Simulation summary

According to PBEsol, LiAg4Zn4 (I4/mmm) has a formation energy per atom of -0.1 eV atom⁻¹.